Computed values

compound & system & method & remark & segregation energy from a substitutional site in bulk NiSi2 (negative if bound) (most stable site) [eV] \\
\hline
Mo at a Ni site of the [001] Σ5 (310) symmetric tilt grain boundary in C1 (CaF2-type) NiSi$_{2}$ & A = 0.92 nm² per solute & r²SCAN & not checked against measurements; the solute relaxes over 1 Å off that site & -0.96 \\